Calculated properties

harmonic transition-state theory on RPBE//rev-vdW-DF2 gives SiBr2Cl2(ads) → SiBrCl2(ads) + Br(ads) on clean Si-terminated ZrSi2(021), axes c < a < b (remark: DFT didn't follow the whole path) a log10 of the reverse rate coefficient in s⁻¹ per surface site at 300 °C, for unit coverages of the reacting species of -4.1 and a log10 of the probability of reaction per surface impingement from the gas at 300 °C of -12.4.